low-density amorphous InGaZnO4 (4.75 g/cm³), O atom (neighbours Ga at 1.83 Å (which has 3 O), In at 2.06 Å (6 O), In at 2.13 Å (5 O); 2.73 Å from the defect) at an O vacancy holding two H (charge 0; as two H on metals; the missing O was bonded to 1 In, 1 Ga and 1 Zn; nearest metals Ga at 2.0 Å, Zn at 2.2 Å, In at 2.2 Å, Ga at 3.0 Å and Zn at 3.7 Å) by r²SCAN (remark: such values missed their lab check; a learned potential made the glass) → ¹⁷O NMR quadrupolar coupling parameter C_Q 4.71 MHz, electric field gradient asymmetry parameter 0.46